At the ωB97X-D3(BJ) level, gaseous LaBr2(NH2)⁺ (doublet, cation of: amidodibromolanthanum) shows a shortest central atom–ligand distance d(La–Br) of 2.648 Å, a maximum La–Br distance (central atom to ligand) of 2.690 Å, an interatomic distance d(La-N) of 2.491 Å, a Br–La–Br valence angle of 109 degrees, a smallest Br–La–N valence angle of 69 degrees and a largest Br–La–N bond angle of 98 degrees.